Computed values

PBEsol gives Mg4Pd3Cu (R-3m) an E_form of -0.53 eV/atom.
WC predicts that tetragonal RuGe₂ (No. 123) (remark: doubtful: it includes the strain energy of another functional's geometry) has an E_form of -0.18 eV/atom.
BEEF-vdW gives trigonal Ta₃Mo₂CN₄ (No. 156) an E_form of -0.68 eV/atom.
PET-OMat-S (machine-learned potential) gives HfCo2Ga (P42/mmc) an E_form of -0.37 eV/atom.
MS0 predicts that trigonal Ta₂VS₆ (No. 162) (remark: doubtful: it includes the strain energy of another functional's geometry) has an E_form of -1.00 eV/atom.
r2SCAN predicts that Mn6S4SeTe (Cm) (remark: not the ground state) has an E_form of -0.92 eV/atom.
HSE06 gives trigonal SnGe₂STe₂ (No. 164) (remark: doubtful: it includes the strain energy of another functional's geometry) an E_form of -0.08 eV/atom.
r2SCAN gives tetragonal CoNiAgAl₃ (No. 139) (I4/mmm-ordered, unlike-pair fraction 100%) an E_form of -0.39 eV/atom.
PET-MAD-S 1.6 (machine-learned potential) gives rhombohedral Hf₂Ti₂NbN₅ (No. 166) an E_form of -1.79 eV/atom.
HSE06 gives Ta4ReWMnV (Pmm2) an E_form of -0.07 eV/atom.
MACE-MPA-0+D3(BJ) (machine-learned potential) predicts that orthorhombic C₂N₂Se (No. 64) has an E_form of 0.60 eV/atom.
r2SCAN gives Pt4CuAl3 (P2/m) an E_form of -0.87 eV/atom.
BLYP predicts that tetragonal Mg₃Cu₄Al (No. 139) (remark: doubtful: it includes the strain energy of another functional's geometry) has an E_form of -0.20 eV/atom.
SCAN gives HfAuAg4 (F-43m) (remark: doubtful: it includes the strain energy of another functional's geometry) an E_form of 0.07 eV/atom.
PBEsol predicts that rhombohedral Sc₃Co₄Zn (No. 166) has an E_form of -0.28 eV/atom.
HSE06+D3(BJ) gives triclinic C₁₀H₆Br₆N₂O₂ (No. 2) (remark: doubtful: it includes the strain energy of another functional's geometry) an E_form of -0.16 eV/atom.
TM predicts that Mo4Cr3WMn4Ga4 (P-43m) (remark: doubtful: it includes the strain energy of another functional's geometry) has an E_form of 0.00 eV/atom.
PBEsol predicts that Sc2AsTe (P63/mmc) has an E_form of -1.41 eV/atom.
PBEsol gives CaMoS4 (I41/a) an E_form of -0.87 eV/atom.
PBEsol predicts that monoclinic Ca₂Sc₃S₆ (No. 12) has an E_form of -2.10 eV/atom.
mBEEF predicts that triclinic MgGaAlSe₂TeS (No. 1) (P1-ordered, unlike-pair fraction 67%) (remark: doubtful: it includes the strain energy of another functional's geometry) has an E_form of -0.94 eV/atom.
r2SCAN predicts that Pb2Si7C (R3m) has an E_form of 0.37 eV/atom.
PBEsol gives wurtzite ZnS an E_form of -0.83 eV/atom. Experiment gives ZnS (phase not stated) a formation enthalpy of -205.6 kJ/mol (298 K).
RPA@r2SCAN gives rhombohedral ScAgSe₂ (No. 166) an E_form of -1.23 eV/atom.